Computed values

According to r²SCAN, barium platinum hydride (BaPtH₆) in R3̄m, #166 has an occupation n_5p per Ba atom of 6.0, an occupied Ba 5p band center relative to the valence band maximum of -11.18 eV, an occupation n_5d per Pt atom of 8.8, an occupied Pt 5d band center relative to the valence band maximum of -2.52 eV, an occupation n_1s per H atom of 1.3 and an occupied H 1s band center relative to the valence band maximum of -2.20 eV. According to r²SCAN, the Ag-Au-Ga compound Ag₅Au₁₂Ga₂ in C2/m, #12 has a mean Bader atomic volume of silver of 16.3 Å³, a mean Bader atomic volume of gold of 19.2 Å³ and a mean Bader atomic volume of gallium of 11.9 Å³. According to r²SCAN, the Sr-Pt-Ga compound SrPt₂Ga₂ in I4/mmm, #139 has a minimum Pt–Ga interatomic distance of 2.54 Å and a minimum Sr–Pt interatomic distance of 3.34 Å. At the r²SCAN level, the Sr-Au-In compound Sr₃Au₂In₉ in Immm, #71 shows a worst-axis ρ0λ of 27.5 ×10⁻¹⁶ Ω m².